## H diffusion in bulk Rh
DFT-PBEsol results
remark: the same calculation in r2SCAN missed its lab check
migration barrier of the interstitial H: 0.49 eV